rev-vdW-DF2 run on Rh(CH3C(CH2)CH3)F5* on Al–Rh-terminated RhAl(110) (remark: some starts fell apart, so it may be short-lived) finished: shortest bond from adsorbate F to surface Al = 1.80 Å, longest Rh-C bond length within the adsorbate = 2.29 Å, longest C-C bond length within the adsorbate = 1.50 Å, longest Rh-F bond length within the adsorbate = 2.29 Å
r2SCAN+rVV10 run on ClF3 adsorbed on amorphous Al2O3 with 7.2 F per nm², coverage 0.90 per nm², intact (remark: partly dissociated, with a bond stretched by over 18%; one small patch, and a learned potential made the glass; the surface is metastable, as it has a lower form; a bond of the surface opens) finished: shortest bond from adsorbate F to surface Al = 1.78 Å, largest change in Cl-F bond length on adsorption = 0.374 Å
r2SCAN+rVV10 run on HF adsorbed on AlN(0001), with three F for every four top Al atoms, coverage 1.00 per nm², intact (remark: partly dissociated, with a bond stretched by over 18%; the slab has an unscreened polarization field; a bond of the surface opens) finished: shortest bond from adsorbate F to surface Al = 1.77 Å, shortest bond from adsorbate H to surface F = 1.14 Å, shortest hydrogen bond (F-H···F, from the surface's H to the acceptor) = 1.16 Å, largest change in F-H bond length on adsorption = 0.243 Å
rev-vdW-DF2 run on adsorbed CH3F on Al/Ni-terminated NiAl(110) finished: shortest bond from adsorbate F to surface Al = 2.33 Å, longest C-H bond length within the adsorbate = 1.10 Å, C-F bond length within the adsorbate = 1.43 Å